Crystal; Space group; Case; Theory; Electron affinity [eV]; measured
α-PbO; P4/nmm; sheet, 3 layers; r²SCAN; 2.32; -
brookite TiO2; Pbca; (010) surface, 13.8 Å film; AM05; 5.37; TiO2 (rutile, P42/mnm): electron affinity 4 eV